DFT results

hybrid DFT (HSE06) run on HfO2 in Pca21, vacancy of Hf, charge -1, spin 1/2, about C1 symmetry, nucleus: Hf with 7 O at 1.98 to 2.27 Å, 4.59 Å from the atom with the most spin (remark: the state is in doubt; the electron may be partly the host's own) finished: N↑ − N↓ in the atom's Voronoi cell = 0.000 electrons
HSE06 at r2SCAN's lattice run on 4H-SiC, boron on the silicon site paired with a carbon self-interstitial, 4H polytype, charge +1, Cs symmetry, local vibrational mode: the 3rd highest of 5 finished: ν_harm = 1088 cm⁻¹